Simulation summary

Task: estimate the r2SCAN+rVV10 result for cubic CoGa(110) on a cubic GaN(110) substrate (remark: this method failed a lab check: work of separation).
Answer: interface separation energy 1.72 J/m²

Q: What does r2SCAN+rVV10 give for R-3m RbTmS2(10-11) on Fm-3m PrN(100), fit 2?
A: The interface separation energy is 0.326 J/m², the shortest interfacial contact distance is 3.30 Å and the interface dipole barrier is -1.24 eV.

Q: What does r2SCAN+rVV10 give for trigonal CaMg2Sb2(0001) on a rhombohedral GaF3(01-12) substrate, coincidence cell 2?
A: The interface separation energy is 0.750 J/m², the shortest interfacial contact distance is 1.93 Å and the interface dipole barrier is -2.35 eV.

Q: What does r2SCAN give for a film of AlBe on SiO2 (remark: a learned potential made the glass)?
A: The effective work function (EWF) is 3.86 eV, the Φm,vac (separated metal slab) is 4.14 eV and the work of separation W_sep without relaxation is 1.15 J/m².

Q: What does r2SCAN+rVV10 with HSE06 band edges give for Fm-3m Au(111) on Fm-3m Rb2TeCl6(111), fit 2 (remark: this method failed a lab check: a barrier's change between two metals on one substrate)?
A: The barrier height ΦBn is 1.16 eV and the barrier height ΦBp is 1.92 eV.

Task: estimate the r2SCAN+rVV10 result for rutile IrO2(100) on a tetragonal CuGaS2(110) substrate.
Answer: shortest interfacial contact distance 1.84 Å and interface dipole barrier 0.894 eV

Task: estimate the r2SCAN with HSE06 band edges result for a film of Pb on AlP(001) (remark: this method failed a lab check: a barrier's change between two contacts on one III–V crystal; this method failed a lab check: a barrier's change between two nitrides or other such compounds on Si or Ge).
Answer: barrier height ΦBn 1.01 eV and barrier height ΦBp 1.25 eV

Q: What does r2SCAN+rVV10 give for hexagonal NbAu2(10-11) on a fcc Al(110) substrate?
A: The interface separation energy is 2.94 J/m², the shortest interfacial contact distance is 2.41 Å and the Φ(NbAu2) − Φ(Al) is 0.604 eV.

Q: What does r2SCAN+rVV10 with HSE06 band edges give for the tetragonal AuI(001)/hexagonal CdSe(10-10) heterojunction?
A: The hole barrier from AuI into CdSe is 0.794 eV and the electron barrier from CdSe into AuI is 1.44 eV.

Task: estimate the r2SCAN+rVV10 with HSE06 band edges result for a tetragonal Nb3Si2(111)/cubic K2O(110) stack (remark: this method failed a lab check: a barrier's change between two metals on one substrate).
Answer: barrier height ΦBn 0.748 eV and barrier height ΦBp 2.47 eV

Task: estimate the r2SCAN+rVV10 result for rhombohedral RbTbSe2(10-14) on a cuprite Cu2O(110) substrate.
Answer: shortest interfacial contact distance 2.23 Å and interface dipole barrier -0.799 eV

Task: estimate the r2SCAN+rVV10 result for defect chalcopyrite ZnIn2Te4(100) on a cubic BaZrO3(100) substrate.
Answer: interface separation energy 0.328 J/m², shortest interfacial contact distance 2.55 Å and interface dipole barrier 1.82 eV

Task: estimate the r2SCAN+rVV10 with HSE06 band edges result for a fcc Pb(100)/tetragonal Ca3BN3(110) stack (remark: this method failed a lab check: a barrier's change between two metals on one substrate).
Answer: barrier height ΦBn 0.584 eV and barrier height ΦBp 0.707 eV

Task: estimate the HSE06 with spin–orbit coupling result for AlP0.6875Sb0.3125/GaAs on GaAs(001).
Answer: electron barrier from AlP0.6875Sb0.3125 into GaAs 0.0478 eV, hole barrier from AlP0.6875Sb0.3125 into GaAs -0.168 eV, computed energy gap of AlP0.6875Sb0.3125 1.42 eV and computed energy gap of GaAs 1.30 eV

Q: What does r2SCAN+rVV10 give for AlGa3P4 [#121]?
A: The volume is 20.2 Å³ per atom.

Task: estimate the r2SCAN with hybrid band edges result for the GaN/P0.7In0.3O2.2 interface (remark: a learned potential made the glass; this method failed a lab check: barrier for electrons).
Answer: conduction band discontinuity (P0.7In0.3O2.2 relative to GaN) 2.30 eV